{"compound": "Ni₂Ta₃", "space_group": "I4/mmm", "method": "EAM (force field)", "remark": "without LO-TO splitting", "highest phonon wavenumber at q = 0 (without LO–TO splitting) [1/cm]": 216}
{"compound": "KNbO₄Rb₂", "space_group": "I-42m", "system": "neutral Vac_K, 40-atom cell, μ_i = μ_i(pure element)", "method": "HSE", "remark": "doubtful: it includes the strain energy of another functional's geometry", "E_f [eV]": 4.61}
{"compound": "Ni2Au2In", "space_group": "C2/c", "system": "Pb substituting for In, 1 in 6", "method": "r²SCAN+SOC", "remark": "doubtful: it includes the strain energy of another functional's geometry", "ΔE_sub [eV]": 1.02}
{"compound": "Ta4GaB", "space_group": "P4/mcc", "method": "PET-MAD-S 1.6 (machine-learned potential)", "C44 [GPa]": 100.4, "polycrystalline Poisson's ratio ν (Hill average)": 0.246, "longitudinal sound velocity v_l (polycrystalline) [km s⁻¹]": 4.295, "speed of sound (shear waves, polycrystal) [km s⁻¹]": 2.492, "elastic-constant Debye temperature T_D [K]": 332.5}
{"compound": "BGa₄P₄Sb", "system": "slab model of the (11-20) surface, ca. 8 Å thick, in the ordered crystal's own setting, outermost P sites occupied by As", "method": "HSE", "calculated energy band gap [eV]": 0.97}
{"compound": "MoP2", "space_group": "Cmc21", "system": "V substituting for Mo, 1 in 12", "method": "GGA-PBEsol", "ΔE_sub [eV]": -0.08}
{"compound": "MoN₄Nb₃", "space_group": "Amm2", "system": "C_N (next to 1 Mo and 5 Nb), dopant: C, 25%", "method": "r²SCAN", "DOS near E_F (about ±0.4 eV) [states/eV per atom]": 0.145}
{"compound": "Ni₃Ti", "space_group": "P6₃/mmc", "method": "RPA@PBEsol", "remark": "doubtful: it includes the strain energy of another functional's geometry", "E_form [eV per atom]": -0.41, "experimental value": "Ni3Ti (D024, P63/mmc): formation enthalpy = -140 kJ/mol"}
{"compound": "GaIn₂Se₂Te", "space_group": "Cm", "method": "HSE06+D3", "average distance between Ga and its 4 nearest neighbours [angstrom]": 2.618}
{"compound": "Sc2Pt5Ge", "space_group": "Pbam", "method": "r²SCAN", "E_form [eV per atom]": -1.00}
{"compound": "barium magnesium fluoride", "space_group": "Cmc2₁", "system": "Zn_Mg, sublattice concentration 1/4", "method": "HSE", "ΔE_sub [eV]": 3.52}
{"compound": "YBr3", "space_group": "R-3", "system": "sheet, 2 layers", "method": "HISS", "electron affinity χ [eV]": 3.00}
{"compound": "PdTa₂", "space_group": "Fmmm", "system": "Mo_Ta, sublattice concentration 1/18", "method": "HSE", "DOS near E_F (about ±0.4 eV) [states/eV per atom]": 0.602}
{"compound": "BeSiP2", "space_group": "I-42d", "method": "r²SCAN0", "calculated energy band gap [eV]": 2.66}
{"compound": "As₂TiZr", "space_group": "P6₃mc", "system": "Mo_Ti, sublattice concentration 1/8", "method": "GGA-PBEsol", "DOS near E_F (about ±0.4 eV) [states/eV per atom]": 0.446}
{"compound": "Ni₅Pd₂Pt₂", "space_group": "C2/m", "system": "(100)-oriented surface, 20.8 Å slab", "method": "r²SCAN", "net spin moment [μB per atom]": 0.62}
{"compound": "GaSc₃", "space_group": "Pm-3m", "system": "(311)-oriented surface, 7.8 Å slab", "method": "HSE12s", "calculated energy band gap [eV]": 0.00}
{"compound": "IrLa₂O₆Zn", "space_group": "P2₁/c", "system": "(010)-oriented surface, 11.5 Å slab", "method": "HSE", "electron affinity χ [eV]": 3.87}
{"compound": "NiTiZr₂", "space_group": "P4mm", "system": "(110)-oriented surface, 4.4 Å slab", "method": "EAM (force field)", "E_surf [J/m^2]": 1.66}
{"compound": "Zn8S4Se3Te", "space_group": "Pmm2", "system": "neutral Se-on-S antisite (site 2 of 2), 32-atom cell", "method": "DD-RSH-CAM", "calculated largest spacing between adjacent energy levels near the Fermi level [eV]": 2.356, "calculated highest occupied to lowest unoccupied eigenvalue gap [eV]": 2.356}
{"compound": "GeSn₂Te₄", "space_group": "C2/m", "method": "optPBE-vdW", "cell volume per atom [Å³ per atom]": 32.7}
{"compound": "AgNi2GaF8", "space_group": "Cmmm", "system": "neutral Ni vacancy, 24-atom cell", "method": "GGA-PBEsol", "remark": "doubtful: two programs disagree under PBEsol", "total spin moment per cell [μB]": 6.003}
{"compound": "As₂Co₂La", "space_group": "I4/mmm", "system": "(101)-oriented surface, 7.5 Å slab", "method": "WC", "net spin moment [μB per atom]": 0.00}
{"compound": "PtSnV2Se8", "space_group": "C2/m", "system": "sheet, 1 layer", "method": "rVV10", "calculated energy band gap [eV]": 0.00}
{"compound": "Hf₅Te₄", "space_group": "I4/m", "system": "I_Te, sublattice concentration 1/12", "method": "r²SCAN+D3(BJ)-ATM", "DOS near E_F (about ±0.4 eV) [states/eV per atom]": 0.515}
{"compound": "LiBa2ReN4", "space_group": "P21/m", "system": "Rb substituting for Ba (4-fold site), 1 in 8", "method": "r²SCAN", "lattice constant a [angstrom]": 6.568, "unit-cell parameter b [angstrom]": 6.015, "c-axis lattice parameter [angstrom]": 7.493, "mean distance between the dopant and its 4 nearest neighbours [angstrom]": 2.904, "lattice volume change on a per-atom basis [%]": 0.677}
{"compound": "PbSnTe₂", "space_group": "R3m", "system": "(11-20)-oriented surface, 8.8 Å slab", "method": "DFT-LDA", "calculated energy band gap [eV]": 0.87}
{"compound": "MgO₆Sc₂V", "space_group": "P1", "method": "r²SCAN", "largest atomic spin magnetic moment [μB]": 0.813}
{"compound": "Co₇Pt", "space_group": "Fm-3m", "method": "GGA-PBEsol", "cell volume per atom [Å³ per atom]": 11.1}
{"compound": "Zr2Ta2WC5", "space_group": "C2/m", "system": "Hf substituting for Zr, 1 in 6", "method": "r²SCAN+D3(BJ)", "DOS near E_F (about ±0.4 eV) [states/eV per atom]": 0.259}
{"compound": "BaY2Ag3", "system": "(110) film, about 8 Å thick (on the ordered crystal's own axes)", "method": "r²SCAN", "DOS near E_F (about ±0.2 eV) [states/eV per atom]": 1.024}
{"compound": "GaInP₂", "space_group": "P3m1", "system": "neutral Ga_P (next to 1 Ga and 3 In), 36-atom cell, μ_i = μ_i(pure element)", "method": "DFT-LDA", "remark": "doubtful: it includes the strain energy of another functional's geometry", "E_f [eV]": 1.91}